Calculated properties

formula, symmetry, method, remark, result
BaRh3Sn2, P6/mmm, r²SCAN, "metallic, and in good metals electrons carry most of the heat", bulk over shear modulus 1.86; longitudinal sound speed 4.67 km/s; transverse sound speed 2.61 km/s; mean sound speed 2.91 km/s; Debye temperature 313 K; minimum lattice thermal conductivity 0.72 W/(m K)
LiI·H2O, Pmma, r²SCAN + SOC, -, valence spin splitting 0.00 meV; valence spin splitting coefficient α 0.00 eV Å; conduction spin splitting 0.00 meV; conduction spin splitting coefficient α 0.00 eV Å